the cleavage of SiHCl3* into SiCl3* and H* on the (111) face of Ni/Si-terminated NiSi predosed with 0.6 iPr-dad per square nanometre (1.54 nm² cell, iPr-dad: 1,4-diisopropyl-1,4-diazabutadiene) was studied in RPBE//rev-vdW-DF2, where its energy of the transition state relative to the gas-phase reactant equals 0.64 eV.